hexagonal Cs1 F3 O1 Ti1 [P-62m, no. 189] / HSE / theoretical smallest valence-to-conduction band separation at the same k-point: 4.54 eV